Simulation summary

compound & system & method & remark & result \\
\hline
ZnSnO$_3$ in the amorphous state & reaction Zn-O + H2O → Zn-OH + H-O of one molecule with one Zn-O bond, at one 2.01 Å bond picked for a low transition state, with the attacked Zn bonded to 4 O, and the leaving O to 2 Sn and 1 Zn at angles of 98° and 132° to the bond, in the product & r2SCAN+rVV10 & a learned potential made the glass; other bonds change too & r(Zn_attacked–O_leaving) 3.69 Å; Zn(attacked)–O(molecule) distance 1.97 Å; distance between the attacking molecule's oxygen and the transferring hydrogen 3.14 Å; distance of the transferred hydrogen atom from the leaving oxygen atom 0.98 Å \\
Zn$_2$SiO$_4$ in the amorphous state & reaction Zn-O + H2 → Zn-H + H-O of one molecule with one Zn-O bond, at one 1.87 Å bond picked as typical, with the attacked Zn bonded to 4 O, and the leaving O to 1 Si and 2 Zn at angles of 111° and 127° to the bond, with the molecule beside it, before it reacts & r2SCAN+rVV10 & a learned potential made the glass & r(Zn_attacked–O_leaving) 1.87 Å; separation between the Zn under attack and the incoming molecule's attacking H 4.92 Å; H(attacking)–H(transferred) distance 0.75 Å; distance of the transferred hydrogen atom from the leaving oxygen atom 5.31 Å \\